We ran r2SCAN on Au5Zn2Al2 in C2/m and found that its reflectance at 450 nm is 72 %, its reflectance at 550 nm is 72 %, its reflectance at 633 nm is 73 % and its reflectance at 650 nm is 73 %.